DFT results

Q: What does DFT-r2SCAN give for Ta12O29(AsO4) (C2)?
A: The V/N is 13.7 Å³ per atom.

Q: What does r2SCAN+U give for RaLaCuO2(BO3) (P4bm)?
A: The V/N is 13.4 Å³ per atom.

Q: What does DFT-r2SCAN give for TiRhPdCu (F-43m)?
A: The V/N is 13.8 Å³ per atom.

Q: What does DFT-r2SCAN give for CsCd2 (Imma)?
A: The V/N is 37.1 Å³ per atom.

Task: estimate the DFT-r2SCAN result for MgGa6Al (P4/mmm).
Answer: V/N 19.0 Å³ per atom

Task: estimate the DFT-r2SCAN result for ReTcO6 (Fm-3m).
Answer: V/N 13.1 Å³ per atom

Q: What does r2SCAN+U+rVV10 give for Rb2InTiI6 (P-1)?
A: The V/N is 42.3 Å³ per atom.

Task: estimate the r2SCAN+U result for Ca2VO3 (Immm).
Answer: V/N 12.3 Å³ per atom